Computed values

formula & space group & theory & theoretical VBM–CBM gap [eV] \\
\hline
Fe3Ni2Sb4 & P42/m & r2SCAN meta-GGA & 0.00 \\